First-principles data

compound  space group  system  functional  remark  result  lab value
rhombohedral tetratantalum hafnium pentacarbide (HfTa4C5)  R-3m, no. 166  neutral carbon monovacancy (site 1 of 3), 40-atom cell  DFT (r2SCAN)  -  D(E) averaged from about 0.4 eV below to about 0.4 eV above E_F 0.296 states/eV per atom  -
monoclinic Al2Ga2CO4  Cc, no. 9  -  DFT-PBEsol  -  volume 13.0 A^3/atom  -
orthorhombic Cs2NF  Imm2, no. 44  -  PET-MAD-S 1.6 (machine-learned potential)  -  min. optical phonon freq. at Γ (imag. as negative) -178.8 cm⁻¹  -
monoclinic Ta5NbN3  Cm, no. 8  oxygen substituting for nitrogen (site 2 of 2), 1 in 9  r2SCAN+D3(BJ)-ATM  -  D(E) averaged from about 0.4 eV below to about 0.4 eV above E_F 0.378 states/eV per atom  -
orthorhombic Nb2CN  Imm2, no. 44  -  DFT (r2SCAN)  -  D(E) averaged from about 0.2 eV below to about 0.2 eV above E_F 0.504 states/eV per atom; average v_F 3.520 10⁵ m/s  -
monoclinic Sn5ZnO6  Pm, no. 6  two-dimensional (2D) nanosheet, 1 layer  PBE+D3(BJ)  -  cleavage energy E_cl 0.46 J m⁻²  -
orthorhombic titanium monosilicide (TiSi)  Cmmm, no. 65  (010) facet, 10.5 Å film  MACE-MPA-0 (machine-learned potential)  -  γ_surf 1.23 J m⁻²  -
FeCoB  Fmmm  (110) surface, 7.1 Å film  DFT-PBEsol  -  γ_surf 3.00 J m⁻²  -
cubic germanium nitride (Ge3N4)  I-43d, no. 220  hafnium substituting for germanium, 1 in 12  DFT-PBE  doubtful: it includes the strain energy of another functional's geometry  substitutional energy -3.54 eV  -
monoclinic In2Al6As5N3  Pm, no. 6  -  PET-MAD-S 1.6 (machine-learned potential)  -  G_Hill 49.04 GPa; polycrystalline Young's modulus (Hill) 125.1 GPa; largest normal-mode wavenumber at the simulation cell's Brillouin-zone center 694.9 cm⁻¹; VRH Poisson's ratio 0.275; estimated Vickers hardness (empirical correlation) 7.405 GPa; longitudinal sound speed in the polycrystalline material 5.876 km/s  -
ZrTaS4  P2/m  sheet, 1 layer  DFT (LDA)  -  D(E) averaged from about 0.2 eV below to about 0.2 eV above E_F 0.355 states/eV per atom  -
hexagonal tin carbide (SnC)  P6_3mc, no. 186  indium substituting for tin (site 2 of 2), 1 in 16  PET-MAD-S 1.6 (machine-learned potential)  -  substitutional energy 0.88 eV  -
tetragonal potassium tetrafluoroaluminate (KAlF4)  I-4m2, no. 119  cesium substituting for potassium, 1 in 8  DFT-PBE  -  lattice parameter a 7.366 Å; lattice parameter c 3.856 Å; average distance from the impurity site to the 8 nearest atoms 3.062 Å; per-atom volume change ΔV/V_0 3.901 %  -
orthorhombic SiSn  Imm2, no. 44  (010) facet, 11.1 Å film, hydrogen-capped  hybrid DFT (HSE06)  -  computed lowest direct band-gap energy E_dir 1.366 eV  -
scandium antimonide (ScSb)  -  thin film exposing the (001) face, about 12 Å thick, with Lu for the outermost Sc  DFT-PBEsol  -  D(E) averaged from about 0.2 eV below to about 0.2 eV above E_F 0.196 states/eV per atom  -
2H-NbS2  P63/mmc  sheet, 2 layers  rVV10  -  computed electronic band gap 0.00 eV  bulk NbS2 (2H, P63/mmc): band gap 0 eV (a metal, no gap)
orthorhombic HfZr3O8  Amm2, no. 38  neutral zirconium monovacancy (site 2 of 2), 24-atom cell  PBE0@PBE  -  computed largest energy gap near the Fermi level 3.298 eV; computed HOMO-LUMO gap 2.207 eV; total spin magnetic moment of the cell 4 μ_B; highest spin magnetic moment among all atomic sites 0.416 μ_B  -
monoclinic potassium hexachlorostannate (K2SnCl6)  P2_1/c, no. 14  cesium substituting for potassium, 1 in 8  vdW-DF-C09  -  computed largest energy gap near the Fermi level 2.651 eV; computed HOMO-LUMO gap 2.651 eV  -
FeSi2  P4/mmm  neutral B interstitial, 24-atom cell, from the pure elements  DFT-PBEsol  doubtful: it includes the strain energy of another functional's geometry  defect formation energy 2.49 eV  -
HfZrMo2Si2  Pmc21  neutral Hf-on-Zr antisite, 24-atom cell  rev-vdW-DF2+U  -  D(E) averaged from about 0.4 eV below to about 0.4 eV above E_F 0.412 states/eV per atom  -
Ga3Te2Se  -  two-dimensional (2D) nanosheet  DFT (r2SCAN)  -  E_vac − E_CBM 3.46 eV  -
tetragonal NbRu2Al  P4/mmm, no. 123  gallium substituting for aluminum, 25% Ga  DFT (LDA)  -  lattice parameter a 3.067 Å; lattice parameter c 5.992 Å; average distance from the impurity site to the 8 nearest atoms 2.619 Å; per-atom volume change ΔV/V_0 0.136 %  -
SnGe  F-43m  (110) surface, 6.5 Å film, hydrogen-capped  DFT-PBEsol  -  E_vac − E_CBM 3.68 eV  -
B1 zirconium nitride  -  (001) facet, 13.7 Å film  SevenNet-l3i5 (machine-learned potential)  -  γ_surf 1.19 J m⁻²  -
monoclinic Al5GaAs2Sb4  C2, no. 5  -  DFT (LDA)  -  mixing energy relative to Ga3AsSb2 and Al3AsSb2 in the I-4m2 structure 5.935 meV per atom; hole effective mass m_h* harmonically averaged over directions 0.169 m₀  -
hexagonal ScSn3  P6_3/mmc, no. 194  neutral scandium antisite on the tin site, 24-atom cell  DFT-PBEsol  -  average outward relaxation of the first-neighbor shell around the defect -0.035 Å; maximum atomic displacement in the host lattice 0.314 Å  -
MgSn2Zn9O12  P31m  -  DFT (LDA)  doubtful: it includes the strain energy of another functional's geometry  formation energy per atom -1.57 eV per atom  -
trigonal Fe6Sn3SiGe2  P3m1, no. 156  -  DFT-PBE  doubtful: it includes the strain energy of another functional's geometry  mixing energy relative to Fe2SnGe and Fe2SnSi in the P-6m2 structure -6.607 meV per atom  -
monoclinic HfSnS2Se2  P2/m, no. 10  two-dimensional (2D) nanosheet, 3 layers  r2SCAN+rVV10  -  workfunction 6.22 eV  -
trigonal LaScTe3  P3m1, no. 156  -  PBE+D3(BJ)  -  lattice parameter a 4.564 Å; lattice parameter c 10.49 Å; density 4.972 g/cc; average nearest-neighbour interatomic distance 2.890 Å; mean layer spacing 10.49 Å  -
monoclinic GaAl4As3Sb2  Cm, no. 8  tin substituting for aluminum (site 4 of 4), 1 in 12  hybrid DFT (HSE06)  doubtful  total spin magnetic moment of the cell 0.500 μ_B; highest spin magnetic moment among all atomic sites 0.070 μ_B  -
c-boron arsenide  -  (110) facet, 5.1 Å film  PBE+D3(BJ)  -  computed electronic band gap 0.00 eV  BAs (cubic, F-43m): band gap 2.1 eV (single crystal, (110) face, approximate, interior of cleaved surface, p-type, possible tip-induced band bending, scanning tunnelling spectroscopy)